First-principles data

W2Te3Se3 (P-1) by r2SCAN+rVV10 => cell volume per atom 24 Å^3/atom
ZrRb2Cl4Br2 (C2/m), Y_Zr defect, 1 in 4 by r2SCAN+D3(BJ) (remark: doubtful: the moment doesn't fit the electron count, so bands are partly filled on this k-mesh) => net spin magnetisation per cell 0.698 μB, highest spin moment of any atom 0.101 μB